Simulation summary

Task: estimate the r²SCAN ΔSCF on r²SCAN+rVV10 geometries result for a surface Ta atom (bonded to H and 3 N; level with the adsorbate-free surface's top heavy atom; one of 3 alike) beside reacted iPrOH (split into C3H7O (on Ta) and H (on Ta)) on bare θ-TaN(0001), ending in Ta (surface concentration Γ = 1.12 nm⁻²) (remark: its lab check passed, but had no case like this; the surface is metastable, as it has a lower form; its calibration, in a metal, may not carry over; other products may be lower).
Answer: core-level Ta 4f7/2 binding energy (from the Fermi level, calibrated to one measured line) 22.67 eV

Q: What does HSE06-D3(BJ)//r²SCAN+rVV10 give for the etch step F2(g) → F (on a further Ge and a further Ge) + F (on the site's neighbour Ge), with the surface's Ge-Ge parted (the first reaction of F2 near the Ge-Ge back bond of (*Ge)2(*GeF)GeF) on Ge(100)(2×1) with two F atoms per dimer (one on each Ge) (1.28 nm² surface cell) (remark: its k-points omit Γ, so the gap may be too wide)?
A: The theoretical gap of the thin slab with its surface states (before the step) is 1.75 eV, the highest occupied level of the slab (before the step, relative to vacuum) is -7.60 eV, the lowest unoccupied level of the slab (before the step, relative to vacuum) is -5.85 eV, the theoretical gap of the thin slab with its surface states (at the transition state) is 1.47 eV and the theoretical gap of the thin slab with its surface states (with the products adsorbed) is 1.60 eV.

Q: What does RPBE on rescaled r²SCAN geometries give for a suspended (110)-oriented film, 0.63 nm in thickness, of tantalum(IV) carbide (TaC) (Fm-3m, cubic) (4-monolayer film, J ∥ [1-10], 300 K) (remark: not checked against measurements)?
A: The ballistic conductance per width is 6.11 G₀/nm, the ballistic conductance per cross-sectional area is 0.744 ×10¹⁵ S/m², the ratio to the bulk's ballistic conductance per area is 0.703 and the ratio to the bulk's conductivity (at the same constant relaxation time) is 0.461.

Task: estimate the LAK on r²SCAN geometries result for a Zn atom (bonded to 4 O at 1.95 to 2.03 Å) in amorphous Ga-Zn oxide (Ga:Zn = 1:5) (defect-free, quenched sample 7) (remark: such values missed their lab check; a learned potential made the glass).
Answer: quadrupole coupling C_Q of ⁶⁷Zn 11.6 MHz

Q: What does PBEsol on HSE06 geometries give for a complex of Y substituting for Hf and Nb substituting for Hf in m-hafnium(IV) oxide (charge -1, spin 1/2, about C1 symmetry, nucleus: Hf with 7 O at 2.04 to 2.24 Å, 3.4 Å from the atom with the most spin)?
A: The net spin on the atom (in its Voronoi cell) is 0.010 electrons.

Q: What does transition-state theory on r²SCAN+rVV10 give for Pd/Mo(211) (single adatom) (remark: this method missed its lab check on barriers; the slab's magnetism may be an artefact)?
A: The rate per path of hopping in the second easiest direction (25 °C) is 3.5e-10 s⁻¹, the rate per path of hopping in the second easiest direction (100 °C) is 7.9e-06 s⁻¹, the rate per path of hopping in the second easiest direction (250 °C) is 0.71 s⁻¹ and the rate per path of hopping in the second easiest direction (400 °C) is 400 s⁻¹.

Task: estimate the RPBE//rev-vdW-DF2 result for the reaction CH3NCH2* → CH3N* + CH2* on Al/Cu-terminated θ-CuAl2(101) (remark: not checked against measurements).
Answer: reaction energy (each species adsorbed separately) -0.28 eV

Q: What does a mean-field microkinetic model on r²SCAN+rVV10//rev-vdW-DF2 (worse than guessing on published processes) give for TiSi2 deposited by thermal ALD (Ti(CH3)Cl3 pulse, then Si3H8 pulse) on Si/Ti-terminated C54-TiSi2(131) (axes a < b < c) (doses: 10 Pa for 2 s then 100 Pa for 10 s, with 5 s purges) (remark: this model missed its lab check; growth from the precursor alone may be false; the model has no sink for the precursor's carbon, so any that stays limits growth; saturation is unsure, as dense layers rebuild the surface; no growth of TiSi2, with solid SiC favoured; that may be false, as this functional puts deposition too far uphill)?
A: The net Si growth per cycle (100 °C) is 0.00 atoms/nm² and the net Ti growth per cycle (100 °C) is 0.00 atoms/nm².